Computed values

formula, symmetry, method, remark, result
HfRuGa₅, #123, PBEsol, without LO-TO splitting, highest-frequency Γ mode without LO–TO splitting 278 1/cm
SiGeBi₂Se₆, #157, HSE06+D3(BJ), -, ΔEf -0.41 eV per atom
Ti₂Pd₃, #12, PBEsol, -, resistivity ρ at 300 K 58.3 μΩ cm
La₅YAu₄Hg₂, #107, HSE06, -, theoretical electronic band gap 0.00 eV
Ta₂ZrMoP₄, #25, WC, -, electronic DOS in a window of about ±0.2 eV centered on the Fermi energy 0.273 states/eV per atom
Bi₂S₂Te, #139, HSE06, without LO-TO splitting, highest-frequency Γ mode without LO–TO splitting 298 1/cm
VCuPd₂, #123, r2SCAN, -, theoretical electronic band gap 0.00 eV
CaPdF₆, #225, DD-RSH-CAM, -, theoretical smallest direct gap 8.961 eV